Nb4Li3 in P6/mmm by SOGGA → E_f 0.45 eV per atom